According to optB86b-vdW, the neutral V_S defect (site 2 of 3) in a sheet of Hf2PtS3Se3 (27-atom cell) has an electron affinity (EA) of 5.51 eV.
According to HSE12s, the (0 0 1) surface of monoclinic Li4SeO5 (C2/c) (11.6 Å film) has an electron affinity (EA) of 1.69 eV.
At the DFT-r2SCAN level, the (1 0 0) surface of orthorhombic CuInTe2 (copper indium telluride) (Pmn2_1) (4.4 Å film) shows an electron affinity (EA) of 3.90 eV.
According to DFT-r2SCAN, P substituting for As in a sheet of InAsS3 (1 in 4) has an electron affinity (EA) of 4.92 eV.
According to r²SCAN+D3(BJ), a free-standing 2D crystal of monoclinic SbS2 (C2/m) (4 layers) has an electron affinity (EA) of 3.73 eV.
At the WC level, the (11-20) surface of rhombohedral CdAl4Sb4S (R3m) (6.5 Å film) shows an electron affinity (EA) of 4.58 eV.
According to DFT (LDA), the (110) surface of GaAl4N5 (I4/m) (9.1 Å film) has an electron affinity (EA) of 2.93 eV.
According to HSEsol, the (10-11) surface of MgBe2P2 (P-3m1) (14.0 Å film) has an electron affinity (EA) of 3.02 eV.
At the HSEsol level, the (0 1 0) surface of orthorhombic ScAgTe2O8 (Cmmm) (7.1 Å film) shows an electron affinity (EA) of 5.71 eV.
At the HSE12 level, the (11-20) surface of trigonal MgCdSSe (P3m1) (8.3 Å film) shows an electron affinity (EA) of 3.45 eV.
At the DFT-HSE06 level, the (0 1 0) surface of monoclinic Sr2ScSbO6 (8.5 Å film) shows an electron affinity (EA) of 3.09 eV.
At the r²SCAN+D3(BJ)-ATM level, the (1 0 1) surface of tetragonal scheelite bismuth vanadate (I4_1/a) (4.7 Å film) shows an electron affinity (EA) of 3.40 eV.
At the HSEsol level, the (1 1 0) surface of cubic NpO2 (neptunium dioxide) (Fm-3m) (9.4 Å film) shows an electron affinity (EA) of 1.92 eV.
At the DFT-PBEsol level, the (0 1 0) surface of orthorhombic Ag2TlAsS4 (I222) (6.8 Å film) shows an electron affinity (EA) of 4.05 eV.
According to DFT-r2SCAN, the (110) surface of K2GeF6 (Fm-3m) (11.6 Å film) has an electron affinity (EA) of 1.81 eV.
According to DFT-HSE06, the (010) surface of IrSbS (Pca21) (18.1 Å film) has an electron affinity (EA) of 4.37 eV.